DFT results

At the DFT-PBEsol level, MgTaN2 (space group I41/amd) shows an E$_f$ of -1.2 eV atom⁻¹.
At the DFT-r2SCAN level, LaNi$_2$GeN (space group Cmcm) shows an E$_f$ of -0.8 eV atom⁻¹.
At the DFT-PBEsol level, inverse Heusler Fe$_2$NiGa shows an E$_f$ of -0.2 eV atom⁻¹.
At the DFT-HSE06 level, Mg$_4$Cd$_5$HgTe$_{10}$ (space group C222) shows an E$_f$ of -0.7 eV atom⁻¹.
At the DFT-PBEsol level, Al$_4$AsP$_3$ (space group Pm$\bar{3}$m) shows an E$_f$ of -0.3 eV atom⁻¹.
According to PET-OMAD-S (machine-learned potential), Y$_2$RhSi$_3$ (space group P6$_3$/mmc) has an E$_f$ of -1.0 eV atom⁻¹.
According to DFT-r2SCAN, MnNi2Zn (space group I4/mmm) (remark: doubtful: it includes the strain energy of another functional's geometry) has an E$_f$ of -0.3 eV atom⁻¹.
According to DFT-r2SCAN, CuAgHgSiS$_4$ (space group Pc) has an E$_f$ of -0.5 eV atom⁻¹.
At the rVV10 level, Li$_2$HfCl$_6$ (lithium hafnium chloride) (space group R$\bar{3}$) shows an E$_f$ of -2.1 eV atom⁻¹.
According to rev-vdW-DF2, Ti$_3$Se$_2$S$_3$Te (space group P1) has an E$_f$ of -1.2 eV atom⁻¹.
At the r2SCAN+D3(BJ) level, Hf$_2$ZrS$_4$Te$_2$ (space group C2/m) shows an E$_f$ of -1.6 eV atom⁻¹.
At the DFT-PBEsol level, BaSrIn$_2$P$_2$ (space group Imma) shows an E$_f$ of -0.7 eV atom⁻¹.